compound; symmetry; case; functional; remark; substitution energy [eV]
ScBi2InO6; R3; Sn substituting for Bi (site 2 of 2), 1 in 8; r2SCAN+rVV10; -; 0.4
Bi₃Ga₃Y₁₀; P-62m; Lu substituting for Y (Lu_Y) (next to 3 Bi, 2 Ga and 10 Y), substituted fraction x = 1/20; r2SCAN+SOC; doubtful: it includes the strain energy of another functional's geometry; 0.3
Pb₂ScNaO₆; R3; In substituting for Pb (In_Pb) (site 1 of 2), substituted fraction x = 1/6; PBEsol; -; 0.0
Y3Sc3In2N8; Pm; Ge substituting for In (site 1 of 2), 1 in 4; optB86b-vdW; doubtful: it includes the strain energy of another functional's geometry; 0.9
chalcopyrite SnZnN₂; I-42d; P substituting for N (P_N), substituted fraction x = 1/16; SevenNet-l3i5 (machine-learned potential); -; 0.8
Ni₇W; P-6m2; Co substituting for Ni (Co_Ni) (site 3 of 3), substituted fraction x = 1/21; PBEsol; -; 0.1
La2AuAl7; P4mm; Ga substituting for Al (site 2 of 5), 1 in 28; r2SCAN; -; -0.4
Al₆Sr₄O₁₂S; I-43m; Sn substituting for Al (Sn_Al), substituted fraction x = 1/12; LDA; doubtful: it includes the strain energy of another functional's geometry; 6.0
L12 Al₃Ti; Pm-3m; Nb substituting for Ti (Nb_Ti), substituted fraction x = 1/8; r2SCAN+D3(BJ)-ATM; -; 0.4
HfSe₃; P2₁/m; In substituting for Se (In_Se) (site 2 of 3), substituted fraction x = 1/24; r2SCAN+D3(BJ); doubtful; 0.4
RaFAt; P4/nmm; O substituting for F (O_F), substituted fraction x = 1/8; HSE06; -; 4.0
Ga₂Sc₅Te; Fmmm; Si substituting for Ga (Si_Ga), substituted fraction x = 1/8; TM; doubtful: it includes the strain energy of another functional's geometry; -0.6